Simulation summary

Ba3Er2Cu2PtO10 [C2/m, no. 12] by DFT-r2SCAN => electron effective mass for density of states calculations 23 m₀, effective DOS Nc (T = 300 K) 2.7e+21 per cm³, separation between the lowest conduction band and the next one of the same spin 1.18 eV, hole effective mass mh* 6.8 m₀, valence-band density-of-states effective mass 5.9 m₀, effective density of states in the valence band at 300 K 3.6e+20 per cm³
Tl6O2Se [P31m] by r2SCAN+rVV10 => shortest Tl–O distance 2.52 Å, shortest Tl–Se distance 2.90 Å